Simulation summary

r2SCAN+rVV10 with HSE06 band edges predicts that SnO₂(100) grown on CaCd₂Sb₂(0001) has a barrier height for holes going from SnO₂ to CaCd₂Sb₂ of -3.71 eV and a barrier height for electrons going from CaCd₂Sb₂ to SnO₂ of -1.44 eV.
r2SCAN+rVV10 gives HfN(100)/Na₄OI₂(001) a shortest nearest-neighbor distance across the interface of 3.25 angstrom and an interface dipole potential of 0.44 eV.